Calculated properties

Q: What does r²SCAN give for In2TeS (Pmn21) (-1% uniaxial strain along [001]) (remark: without LO-TO splitting)?
A: The highest zone-center phonon frequency is 311 cm-1.

Task: estimate the HSE06 result for YScGa2O4Se2 (I4mm, No. 107).
Answer: calculated band gap 1.93 eV

Task: estimate the PBEsol result for SrCd2O3 (Immm, No. 71).
Answer: bulk modulus 105 GPa

Q: What does RS-DDH give for Ca2CdZnSe4 (Amm2, No. 38)?
A: The calculated band gap is 2.89 eV.

Task: estimate the HSE06 result for Sr4InGa5Si2 (Imm2, No. 44).
Answer: formation energy -0.46 eV/atom

Task: estimate the r2SCAN+D3(BJ) result for AuN2Te (P-1, No. 2) (remark: doubtful).
Answer: lattice constant c 8.249 Å

Q: What does PBEsol give for K2SrMgP2 (P-4m2, No. 115)?
A: The static dielectric constant is 17.6.

Task: estimate the PET-MAD-S 1.6 (machine-learned potential) result for CsRbPb2F6 (Pm) (remark: without LO-TO splitting).
Answer: highest zone-center phonon frequency 439 cm-1

Q: What does r²SCAN give for Ca2SeTe (R3m) (remark: without LO-TO splitting)?
A: The highest zone-center phonon frequency is 223 cm-1.

Q: What does PBEsol give for Zn4SSeTe2 (R3m, No. 160) (remark: without LO-TO splitting)?
A: The highest zone-center phonon frequency is 303 cm-1.

Task: estimate the rVV10 result for Sc2AsPSe8 (P1, No. 1) (remark: without LO-TO splitting).
Answer: highest zone-center phonon frequency 376 cm-1

Q: What does CAM-B3LYP give for CdHg2Zn2Se5 (I-4m2) (+1% biaxial strain in the (001) plane)?
A: The calculated smallest direct gap is 3.216 eV, the energy relative to the unstrained cell is 1.057 meV/atom and the mean in-plane stress, positive in tension is 0.620 GPa.